DFT results

| Crystal | Case | Theory | Remark | Result |
|---|---|---|---|---|
| the reaction MoO2(acac)2* → MoO2(CH3C(O)CHC(CH2)O)(acac)* + H* on Mo(321) precovered with 5.4 Al per nm² | 1.67 nm² cell, acac: acetylacetonate | r²SCAN+rVV10//rev-vdW-DF2 | the same calculation in rev-vdW-DF2 missed its lab check on clean surfaces' barriers | intrinsic activation energy of the surface step, from the adsorbed reactant 0.17 eV; Ea,app (from the gas-phase reactant) -6.64 eV |
| CH3CH2I* → C2H5* + I* on Rh(111) at an hfac precoverage of 1.3 nm⁻² | 1.57 nm² cell, hfac: hexafluoroacetylacetonate | r²SCAN+rVV10//rev-vdW-DF2 | the same calculation in rev-vdW-DF2 missed its lab check on clean surfaces' barriers; the slab's lower magnetic state isn't used; further bonds break past the saddle | intrinsic activation energy of the surface step, from the adsorbed reactant 0.33 eV; transition-state energy relative to the separately adsorbed products 1.73 eV |
| reaction Ir(EtCp)(chd)* → Ir(cyclo[CH2CHCHCHCHCH])(EtCp)* + H* on Ir(111) precovered with 5.6 CO per nm² | 1.61 nm² cell, chd: 1,3-cyclohexadiene | rev-vdW-DF2 | this method missed its lab check on clean surfaces' barriers | intrinsic activation energy of the surface step, from the adsorbed reactant 0.58 eV; transition-state energy relative to that on the clean surface, both referenced to the gas phase 0.14 eV |
| the reaction AlHI2* → AlHI* + I* on Al-terminated D023-ZrAl3(110) | - | rev-vdW-DF2 | this method missed its lab check | intrinsic activation energy of the surface step, from the adsorbed reactant 0.15 eV; Ea,app (from the gas-phase reactant) -2.42 eV |
| reaction Ti(N(CH3)2)2Cl2* → Ti(N(CH3)2)Cl2* + N(CH3)2* on Al-terminated γ-TiAl(110) precovered with 7.3 Cl per nm² | supercell area of 1.37 nm² | rev-vdW-DF2 | this method missed its lab check on clean surfaces' barriers; the surface itself rearranges; the layer rearranges into a lower form than its reference; the layer has a lower arrangement that the search missed; counts from the reactant's rearranged layer; the top may be too high, as its layer is in a higher form than the reactant's; the search may have missed a lower arrangement of the layer; may include a further rebuilding of the surface; the layer is metastable | intrinsic activation energy of the surface step, from the adsorbed reactant 0.81 eV |
| reaction Ru(C2H5)Cp(CO)2* → Ru(C2H5)(CO)2* + (Cp)* on Ru(0001) precovered with 3.8 NH per nm² | supercell area of 1.59 nm² | optB88-vdW//rev-vdW-DF2 | the same calculation in rev-vdW-DF2 missed its lab check on clean surfaces' barriers; DFT didn't follow the whole path | intrinsic activation energy of the surface step, from the adsorbed reactant 0.70 eV; Ea,app (from the gas-phase reactant) -1.54 eV |
| dissociation of adsorbed CHNH2 into adsorbed CNH2 and H on the Al/Ru-terminated RuAl(110) surface | - | RPBE//rev-vdW-DF2 | - | intrinsic activation energy of the surface step, from the adsorbed reactant 0.30 eV |
| the reaction Si2Cl6* → SiCl2SiCl3* + Cl* on Si-terminated C54-TiSi2(111) precovered with 8.8 Br per nm² | 1.36 nm² cell | RPBE//rev-vdW-DF2 | the surface itself rearranges; the layer rearranges into a lower form than its reference; the layer has a lower arrangement that the search missed; the barrier may be too high, as the path starts above the reactants' lowest state; counts from the reactant's rearranged layer; the top may be too high, as its layer is in a higher form than the reactant's; the search may have missed a lower arrangement of the layer; may include a further rebuilding of the surface; the layer is metastable; the barrier may be too low, as DFT didn't follow the whole path; the reactant is unbound in this method, so this means little | intrinsic activation energy of the surface step, from the adsorbed reactant 3.84 eV |
| surface reaction SiClF2* → SiClF* + F* over ZrSi2(021), Si-terminated, axes c < a < b | - | r²SCAN+rVV10//rev-vdW-DF2 | the same calculation in rev-vdW-DF2 missed its lab check | intrinsic activation energy of the surface step, from the adsorbed reactant 1.12 eV |
| the reaction Ti(CH3)Cl2* → TiCl2* + CH3* on Si/Ti-terminated Ti5Si3(0001) | - | r²SCAN+rVV10//rev-vdW-DF2 | the same calculation in rev-vdW-DF2 missed its lab check; run without spin, with rev-vdW-DF2's change with spin added; the program warned about an electronic state | intrinsic activation energy of the surface step, from the adsorbed reactant 0.67 eV |
| reaction AlH(EtCp)* → Al(EtCp)* + H* on Al-terminated Ni2Al3(10-11) | - | rev-vdW-DF2 | this method missed its lab check | intrinsic activation energy of the surface step, from the adsorbed reactant 0.07 eV |
| Ni(iPr-amd)2* → Ni(CH3CH(CH3)NC(CH3)NC(CH3)CH3)(iPr-amd)* + H* on Al/Ni-terminated NiAl(110) in the presence of 7.3 preadsorbed CH3 per nm² | 1.64 nm² cell, iPr-amd: N,N'-diisopropylacetamidinate | rev-vdW-DF2 | this method missed its lab check on clean surfaces' barriers | intrinsic activation energy of the surface step, from the adsorbed reactant 1.30 eV; Ea,app (from the gas-phase reactant) 0.24 eV |